First-principles data

## NiCrS2Br2, nanosheet
PBEsol results
remark: doubtful
work function Φ: 5.59 eV

## Pd4Se (No. 114), +1% biaxial strain parallel to (001), zero out-of-plane strain
PET-OMAD-S (machine-learned potential) results
strain-induced change in total energy: 3.080 meV atom⁻¹
avg. in-plane stress (+ = tension): 3.119 GPa